Simulation summary

Pt₂ZnSn intermetallic (space group F-43m), external pressure of 4 GPa by GGA-PBEsol -> lowest zone-centre optic mode frequency (negative when imaginary) 101.9 cm^-1
lithium cobalt fluoride (LiCoF₄) (space group P2₁/c), -2% strain applied along the [100] axis by MACE-MPA-0 (machine-learned potential) (remark: not the ground state) -> lowest zone-centre optic mode frequency (negative when imaginary) 75.35 cm^-1
CCaNSb (space group R3m), external pressure of 1 GPa by MACE-MPA-0 (machine-learned potential) -> lowest zone-centre optic mode frequency (negative when imaginary) 90.32 cm^-1
HfO₈SiZr₂ (space group C2/m), -3% uniaxial deformation along [100], cell otherwise fixed by GGA-PBEsol -> lowest zone-centre optic mode frequency (negative when imaginary) -45.94 cm^-1, average ε_∞ 4.847, n_∞ (orientational average) 2.201